HgP<sub>2</sub> (space group #33), mobile holes (h⁺)
functional: HSE06 + SOC
thermoelectric power (TEP) at 600 K with doping of 1e+18 per cubic centimetre: 655 uV/K
thermoelectric power (TEP) at 600 K with doping of 1e+19 per cubic centimetre: 458 uV/K
thermoelectric power (TEP) at 600 K with doping of 1e+20 per cubic centimetre: 270 uV/K
thermoelectric power (TEP) at 600 K with doping of 1e+21 per cubic centimetre: 124 uV/K